DFT results

We ran GGA-PBEsol on tetragonal B2MgSe4 (I4/m, tetragonal) and found that its B0 is 35 GPa. When hexagonal MoP4TaW2 (P-6m2, hexagonal) is calculated with GGA-PBEsol, the B0 is 241 GPa. When rhombohedral CdCs2P2Rb2 (R-3m, rhombohedral) is calculated with GGA-PBEsol, the B0 is 15 GPa. We ran GGA-PBEsol on half-Heusler IrSbTi and found that its B0 is 173 GPa. When tetragonal Al3Sc2 (P4/m, tetragonal) is calculated with PET-MAD-S 1.6 (machine-learned potential), the B0 is 78 GPa. We ran rVV10 on trigonal P2Sn2Te5 (P-3m1, trigonal) and found that its B0 is 42 GPa. When trigonal As2CaCu2 (P-3m1, trigonal) is calculated with PET-OMat-S (machine-learned potential) (remark: doubtful: the cell is unstable against strain in DFT), the B0 is 62 GPa. When tetragonal FePt4Ru3 (I4/mmm, tetragonal) is calculated with GGA-PBEsol (remark: not the ground state), the B0 is 292 GPa.